First-principles data

Y2Co3Ni(01-12) [No. 166], outermost layer half a layer of Y, subsurface CoNi | r2SCAN meta-GGA | WF: 3.18 eV
Fe6Ge2Si(11-20) [No. 189], outermost layer Fe, subsurface 2 Fe | r2SCAN meta-GGA | WF: 4.27 eV
LaAuAl(100) [No. 62], outermost layer La, subsurface Al | r2SCAN meta-GGA | WF: 2.20 eV
VCo2Ni(01-12) [No. 166], outermost layer VCo, subsurface 2 Ni | r2SCAN meta-GGA | WF: 4.70 eV
alpha-MgPd3(001), outermost layer 2 Pd, subsurface MgPd | r2SCAN meta-GGA | WF: 4.93 eV
MgPtNbO6 [P42nm], (001) surface, ending in half a plane of MgO2 over PtO2 | r2SCAN meta-GGA | WF: 5.44 eV
cubic Laves phase HfNi2(110), outermost layer HfNi, subsurface Ni | r2SCAN meta-GGA | WF: 3.59 eV
La3InTe2 [Immm], (011) surface, ending in half a plane of La over Te, La and In | r2SCAN+rVV10 | WF: 2.54 eV
Ni6ZnAl8 [R-3], (11-26) surface, ending in Ni6ZnAl8 over Ni6ZnAl8 | r2SCAN meta-GGA | WF: 4.71 eV
Y4ZrN5(100) [No. 87], outermost layer half a layer of YN, subsurface Y | r2SCAN meta-GGA | WF: 1.59 eV
Gd5Au2Sb(110) [No. 140], outermost layer half a layer of Gd, subsurface Au | r2SCAN meta-GGA | WF: 3.35 eV
ThAs [Fm-3m], (111) surface, ending in half a plane of As over Th | r2SCAN+rVV10 | WF: 4.56 eV
Ca2AuSi2(20-1) [No. 12], outermost layer Si, subsurface Ca | r2SCAN meta-GGA | WF: 2.86 eV
Ti4CrC5(10-11) [No. 166], outermost layer half a layer of Ti, subsurface half a layer of C, Ti, C, half a layer of Ti and C | r2SCAN meta-GGA | WF: 3.90 eV
inverse Heusler Fe2NiSi(110), outermost layer Fe2NiSi, subsurface Fe2NiSi | r2SCAN meta-GGA | WF: 4.81 eV
rocksalt YS(111), outermost layer S, subsurface Y | r2SCAN meta-GGA | WF: 5.18 eV